Compound  Space group  Method  Result
RbTl2Cu2Br7  R32  r2SCAN+rVV10  absolute value of the spin moment μS at the Cu site (SOC included) 0.45 μB; absolute value of the spin moment μS at the Br site (SOC included) 0.10 μB; total spin magnetization with SOC 1.94 μB per formula unit
InPuO4  Cmmm  r2SCAN  absolute value of the spin moment μS at the Pu site (SOC included) 2.56 μB
Ca2Ag2IrO6  C2/m  r2SCAN  absolute value of the spin moment μS at the Ir site (SOC included) 1.02 μB
TiTaMoMn  P4mm  r2SCAN  absolute value of the spin moment μS at the Ti site (SOC included) 0.52 μB; absolute value of the spin moment μS at the Ta site (SOC included) 0.35 μB; absolute value of the spin moment μS at the Mn site (SOC included) 3.09 μB
Fr2Pa2S5  Cmce  r2SCAN+rVV10  absolute value of the spin moment μS at the Pa site (SOC included) 0.71 μB; total spin magnetization with SOC 1.84 μB per formula unit
Fe2HfGe  Fm-3m  r2SCAN  absolute value of the spin moment μS at the Fe site (SOC included) 0.28 μB
Cr5Sb4  I4/m  r2SCAN  absolute value of the spin moment μS at the Cr site (SOC included) 3.26 μB
EuIrGe2  Cmcm  r2SCAN  absolute value of the spin moment μS at the Eu site (SOC included) 6.69 μB
CePuMg2Hg4  R-3m  r2SCAN  absolute value of the spin moment μS at the Ce site (SOC included) 1.00 μB; absolute value of the spin moment μS at the Pu site (SOC included) 4.94 μB
MnPdTe  F-43m  r2SCAN  absolute value of the spin moment μS at the Mn site (SOC included) 4.36 μB
Sr2CaIrO6  I4/m  r2SCAN  absolute value of the spin moment μS at the Ir site (SOC included) 1.10 μB; absolute value of the spin moment μS at the O site (SOC included) 0.15 μB
Ta2CoAu  P4mm  r2SCAN  absolute value of the spin moment μS at the Co site (SOC included) 1.04 μB
Ce4AmN5  I4/mmm  r2SCAN  absolute value of the spin moment μS at the Ce site (SOC included) 0.53 μB; absolute value of the spin moment μS at the Am site (SOC included) 5.48 μB; total spin magnetization with SOC 8.55 μB per formula unit
ScMgHfFe  P4mm  r2SCAN  absolute value of the spin moment μS at the Sc site (SOC included) 0.19 μB; absolute value of the spin moment μS at the Hf site (SOC included) 0.20 μB; absolute value of the spin moment μS at the Fe site (SOC included) 1.65 μB; total spin magnetization with SOC 0.95 μB per formula unit
LiTl2TiCl6  C2/m  r2SCAN+U+rVV10  absolute value of the spin moment μS at the Ti site (SOC included) 0.82 μB
Cs2RbHg3F12  C2  r2SCAN  absolute value of the spin moment μS at the Hg site (SOC included) 0.25 μB
KNpO3  Pnma  r2SCAN+U  absolute value of the spin moment μS at the Np site (SOC included) 1.63 μB; total spin magnetization with SOC 1.88 μB per formula unit
Tl3MnSb2S6  P-1  r2SCAN  absolute value of the spin moment μS at the Mn site (SOC included) 3.68 μB
EuCuTeO6  P-31c  r2SCAN  absolute value of the spin moment μS at the Eu site (SOC included) 5.97 μB; absolute value of the spin moment μS at the Cu site (SOC included) 1.01 μB
Rh5Pt7  C2/m  r2SCAN  absolute value of the spin moment μS at the Pt site (SOC included) 0.23 μB; total spin magnetization with SOC 4.37 μB per formula unit
Rb2LiCmCl6  Fm-3m  r2SCAN+rVV10  abs(ms) on Cm (SOC) 6.47 μB; total spin magnetization with SOC 6.83 μB per formula unit
KPbCuBr5  C2/c  r2SCAN+U+rVV10  absolute value of the spin moment μS at the Cu site (SOC included) 0.45 μB
Y5Ge2Sb  I4/mcm  r2SCAN  absolute value of the spin moment μS at the Y site (SOC included) 0.16 μB; total spin magnetization with SOC 1.98 μB per formula unit
CuNiMnTe3  P21/m  r2SCAN+rVV10  absolute value of the spin moment μS at the Ni site (SOC included) 0.66 μB; absolute value of the spin moment μS at the Mn site (SOC included) 3.84 μB; total spin magnetization with SOC 2.80 μB per formula unit